{"compound": "NbZrC2", "space_group": "P-6m2", "method": "PW91", "density of states within about 0.2 eV of the Fermi level [states/eV per atom]": 0.712, "mean Fermi velocity [10⁵ m/s]": 2.941}
{"compound": "LiOsGe2O6", "space_group": "Fm-3m", "system": "on the lattice of LiOsPb2O6", "method": "PBEsol", "density of states within about 0.2 eV of the Fermi level [states/eV per atom]": 0.306}
{"compound": "Ni5Pd2", "space_group": "Immm", "system": "on the lattice of Fe2Ni5", "method": "PBE", "density of states within about 0.2 eV of the Fermi level [states/eV per atom]": 1.502, "spin polarisation near the Fermi level [%]": -75.48, "largest spin moment on one atom [μB]": 0.731}
{"compound": "Sn2GaAgO6", "space_group": "R3", "method": "PBE", "remark": "doubtful", "density of states within about 0.2 eV of the Fermi level [states/eV per atom]": 0.060}
{"compound": "TiWP2Cl2", "space_group": "P-6m2", "method": "rev-vdW-DF2", "density of states within about 0.2 eV of the Fermi level [states/eV per atom]": 0.778}
{"compound": "FeCo2PtNi4", "space_group": "P4mm", "method": "PBE", "density of states within about 0.2 eV of the Fermi level [states/eV per atom]": 0.981, "spin polarisation near the Fermi level [%]": -62.39, "largest spin moment on one atom [μB]": 2.788}
{"compound": "BC8 tin", "method": "optB86b-vdW", "density of states within about 0.2 eV of the Fermi level [states/eV per atom]": 0.320}
{"compound": "Zn2RuLi", "space_group": "Fm-3m", "method": "PBE", "density of states within about 0.2 eV of the Fermi level [states/eV per atom]": 0.438, "mean Fermi velocity [10⁵ m/s]": 5.309}